{"compound": "Ti₂NbAl₃", "space_group": "Cmmm, No. 65", "method": "r²SCAN", "dimensionless electron–phonon coupling λel-ph": 0.450, "electron MFP at room temperature [nm]": 6.526}
{"compound": "TaW₄", "space_group": "R3̄m, No. 166", "system": "-1% biaxial strain parallel to (112̄0)", "method": "EAM (force field)", "V/N [Å³ per atom]": 16.0}
{"compound": "SrTiSb", "space_group": "I4/mmm, No. 139", "system": "+0.5% biaxial strain parallel to (110)", "method": "r²SCAN", "unit-cell parameter a [Å]": 4.391, "c-axis length [Å]": 17.37, "calculated density [g/cc]": 5.103, "average nearest-neighbour interatomic distance [Å]": 3.029, "min. Sb–1NN distance [Å]": 2.916, "longest Sb bond length in the first coordination shell [Å]": 3.274}
{"compound": "SrNi₄O₈", "space_group": "R3̄m, No. 166", "method": "PBEsol", "magnetic moment [μB per atom]": 0.15}
{"compound": "HfCoGe", "space_group": "P4/nmm, No. 129", "method": "r²SCAN", "calculated density [g/cc]": 11.31, "average nearest-neighbour interatomic distance [Å]": 2.514, "unit-cell parameter a [Å]": 3.786, "c-axis length [Å]": 6.355, "mean bond length between the Hf site and its 9 nearest neighbours [Å]": 2.767}
{"compound": "Ca₃MgO₄", "space_group": "Cmmm, No. 65", "system": "[001] axis strained uniaxially by +0.8%", "method": "DD-RSH-CAM", "theoretical minimum direct energy gap [eV]": 7.312}
{"compound": "ScBr2Cl", "space_group": "P1", "method": "PET-OMat-S+D3(BJ) (machine-learned potential)", "remark": "without LO-TO splitting", "maximum zone-center phonon frequency (no LO-TO splitting) [cm-1]": 322}
{"compound": "MgGeN₂", "space_group": "R3m, No. 160", "method": "r²SCAN", "lowest ω_opt(Γ) (< 0 if imaginary) [cm-1]": 161.4, "average lattice thermal conductivity at room temperature [W m⁻¹ K⁻¹]": 51.89, "κ_lat ⊥ c at room temperature [W m⁻¹ K⁻¹]": 58.99, "κL along the c axis at room temperature [W m⁻¹ K⁻¹]": 37.69, "isotropic average of the lattice thermal conductivity tensor at room temperature in the absence of isotopic disorder [W m⁻¹ K⁻¹]": 58.92}
{"compound": "SnSi₂Ge₃", "space_group": "Cm, No. 8", "system": "+2% biaxial strain parallel to (001)", "method": "HSE06", "V/N [Å³ per atom]": 24.3}
{"compound": "BaCaBiBr", "space_group": "R3̄m, No. 166", "method": "rev-vdW-DF2", "heat of formation [eV/atom]": -1.54}
{"compound": "Ta₂NbCN₂", "space_group": "Pm, No. 6", "method": "r²SCAN", "unit-cell parameter a [Å]": 5.204, "cell parameter along the b axis [Å]": 2.926, "c-axis length [Å]": 5.280, "calculated density [g/cc]": 11.73, "average nearest-neighbour interatomic distance [Å]": 2.089, "lattice parameter β (conventional cell) [°]": 119.4}
{"compound": "wolframite-type MgWO₄", "space_group": "P2/c, No. 13", "system": "+2% biaxial strain parallel to (001)", "method": "PBEsol", "elastic strain energy [meV atom⁻¹]": 6.425, "average of the two in-plane principal stresses (tension taken as positive) [GPa]": 4.507}